Calculated properties

Compound & Space group & Functional & Average volume per atom [Å^3/atom] \\
\hline
GaFeTa & Imma & DFT (r2SCAN) & 14.2 \\